Computed values

corundum-type Mg4Ta2O9 (space group P-3c1), Li substitutional on Mg, Wyckoff position 4d (1/3, 2/3, 0.31) by DD-RSH-CAM => (2+/+) charge transition level above the VBM 1.36 eV, (2+/+) charge transition level below the CBM 6.51 eV, (+/0) charge transition level above the VBM 1.88 eV, (+/0) charge transition level below the CBM 5.99 eV, (0/-) charge transition level above the VBM 2.19 eV, (0/-) charge transition level below the CBM 5.68 eV
Sr3WN4 (space group Pmn21), Sr vacancy, on the 2a site, fractional coordinates 0, 0.14, 0 by r²SCAN with HSE06 band edges => (-/2-) charge transition level above the VBM 1.12 eV, (-/2-) charge transition level below the CBM 2.01 eV
YSc3O6 (space group P21/m), Co substitutional on Sc, 2e (0.17, 0.25, 0.59) by r²SCAN with HSE06 band edges => (2+/+) charge transition level above the VBM 0.40 eV, (2+/+) charge transition level below the CBM 3.87 eV, (+/0) charge transition level above the VBM 1.14 eV, (+/0) charge transition level below the CBM 3.13 eV, (0/-) charge transition level above the VBM 2.07 eV, (0/-) charge transition level below the CBM 2.20 eV
Mg3P2 (space group Ia-3), interstitial Mg by r²SCAN with HSE06 band edges (remark: further charges may be stable) => (2+/+) charge transition level above the VBM 2.08 eV, (2+/+) charge transition level below the CBM 0.16 eV, (+/0) charge transition level above the VBM 2.20 eV, (+/0) charge transition level below the CBM 0.04 eV
monoclinic hafnium dioxide (space group P21/c), pair made of a Ca substitutional on Hf and a La substitutional on Hf by DFT-HSE06 (remark: the host may rearrange around Ca_Hf–La_Hf(-1)) => (-/3-) charge transition level above the VBM 1.79 eV, (-/3-) charge transition level below the CBM 3.90 eV
monoclinic rubidium tantalate, H interstitial by DFT-HSE06 => (+/-) charge transition level above the VBM 4.08 eV, (+/-) charge transition level below the CBM 1.05 eV
ZnBe3Te4 (space group P-43m), Zn on Te's site by DD-RSH-CAM => (-/2-) charge transition level above the VBM 2.75 eV, (-/2-) charge transition level below the CBM 0.25 eV
ZnIn2Se2S2 (space group P1), N substitutional on S, on the 1a site, fractional coordinates 0.35, 0.37, 0.25 by DD-RSH-CAM => (0/-) charge transition level above the VBM 1.66 eV, (0/-) charge transition level below the CBM 0.96 eV
Rh2O3(II)-type aluminium oxide, O vacancy, 4c site (0, 0.95, 0.25) by r²SCAN with HSE06 band edges (remark: further charges may be stable) => (2+/+) charge transition level above the VBM 4.13 eV, (+/0) charge transition level above the VBM 4.41 eV, (+/0) charge transition level below the CBM 3.08 eV
PrInO3 (space group Pnma), N on O's site, site 8d at 0.2 0.56 0.69 by DFT-HSE06 (remark: 4f levels left out) => (0/-) charge transition level above the VBM 1.82 eV, (0/-) charge transition level below the CBM 2.38 eV
M-type LuTaO4 (space group C2/c), Lu vacancy by DFT-HSE06 => (-/3-) charge transition level above the VBM 1.42 eV, (-/3-) charge transition level below the CBM 4.30 eV
Th2O(PO4)2 (dithorium oxide phosphate) (space group Cmce), O vacancy, on the 4a site, fractional coordinates 0, 0, 0 by DFT-HSE06 => (2+/+) charge transition level above the VBM 3.72 eV, (2+/+) charge transition level below the CBM 3.23 eV, (+/0) charge transition level above the VBM 5.42 eV, (+/0) charge transition level below the CBM 1.53 eV, (0/-) charge transition level above the VBM 6.55 eV, (0/-) charge transition level below the CBM 0.40 eV
Na3SbO3 (space group I-43m), Na vacancy by DFT-HSE06 (remark: further charges may be stable) => (0/-) charge transition level above the VBM 0.73 eV, (0/-) charge transition level below the CBM 3.35 eV
C12H16CaK2N12O16 (space group C2/m), Li on Ca's site by DD-RSH-CAM (remark: further charges may be stable) => (0/-) charge transition level above the VBM 2.06 eV, (0/-) charge transition level below the CBM 6.72 eV
NaPbB5O9 (space group P21/c), F substitutional on O, 4e (0.33, 0.65, 0.07) by DFT-HSE06 (remark: further charges may be stable) => (+/0) charge transition level above the VBM 4.46 eV, (+/0) charge transition level below the CBM 1.49 eV, (0/-) charge transition level above the VBM 4.87 eV, (0/-) charge transition level below the CBM 1.07 eV
chalcopyrite AgGaS2 (space group I-42d), Ga on S's site by DFT-HSE06 (remark: further charges may be stable) => (3+/+) charge transition level above the VBM 0.32 eV, (3+/+) charge transition level below the CBM 1.96 eV, (+/0) charge transition level above the VBM 1.33 eV, (+/0) charge transition level below the CBM 0.94 eV, (0/-) charge transition level above the VBM 1.78 eV, (0/-) charge transition level below the CBM 0.50 eV